Simulation summary

SrCuCdF7 (P21/c); r2SCAN+U; largest atomic moment 1.21 μB; magnetisation 0.00 T; lead of parallel spins over the best other order -2 meV per magnetic atom